Calculated properties

Task: estimate the PBE result for SrCaNb2O6 in P4/mmm.
Answer: mass per unit volume 5.154 g/cm³, mean nearest-neighbour distance 2.186 Å, lattice parameter along the a axis 5.711 Å, cell length c 4.045 Å and average distance from the Nb site to its 6 nearest neighbors 2.020 Å

Task: estimate the LDA result for tetragonal Mg₄P₂Se in P4/mmm, no. 123.
Answer: mass per unit volume 2.744 g/cm³, mean nearest-neighbour distance 2.598 Å, lattice parameter along the a axis 5.273 Å, cell length c 5.183 Å and average distance from the P site to its 6 nearest neighbors 2.621 Å

Q: What does PBE give for Mn4SSeTe2 in R3m?
A: The mass per unit volume is 4.371 g/cm³, the mean nearest-neighbour distance is 2.574 Å, the lattice parameter along the a axis is 4.260 Å, the cell length c is 42.50 Å and the average distance from the Mn site to its 4 nearest neighbors is 2.632 Å.

Task: estimate the r²SCAN result for SnPbSi2O8 in Imm2.
Answer: mass per unit volume 6.767 g/cm³, mean nearest-neighbour distance 1.811 Å, lattice parameter along the a axis 6.410 Å, unit cell dimension b 6.513 Å, cell length c 5.996 Å and average distance from the Pb site to its 6 nearest neighbors 2.111 Å